First-principles data

Formula & Symmetry & Case & Functional & Volume [Å³ per atom] \\
\hline
trigonal Ti$_{6}$In$_{2}$N & P$\bar{3}$m1 & at 3 GPa & PET-OMat-S (machine-learned potential) & 16.0 \\
monoclinic GaAl$_{7}$P$_{2}$As$_{6}$ & Pm & +2% equibiaxial strain in (100) & PBEsol & 22.8 \\
tetragonal ordered CaSe$_{0.8}$Te$_{0.2}$ & I4/m & - & r²SCAN & 27.5 \\
trigonal Ti$_{3}$S$_{3}$Se$_{2}$Te & P3m1 & - & r2SCAN+D3(BJ) & 21.2 \\
tetragonal Zr$_{2}$PtNi$_{3}$Si$_{4}$ & P$\bar{4}$m2 & - & HISS+SOC & 13.8 \\
cubic Ti$_{6}$ZnGa & Pm$\bar{3}$ & - & r²SCAN & 16.1 \\
rhombohedral Ag$_{3}$Au$_{3}$Sn$_{2}$ & R3m & - & r²SCAN & 19.3 \\
Nb3MoRu2 & P4/mmm & -0.75% uniaxial strain along [001] & MS0 & 15.9 \\